Within r²SCAN+rVV10 with HSE06 band edges, La on Ac's site in AcCl3 [P63/m] (in the growth that favours it most) (remark: further charges may be stable) is found to have a defect formation energy ΔHD,q (q = 0, EF = EV) of 0.02 eV.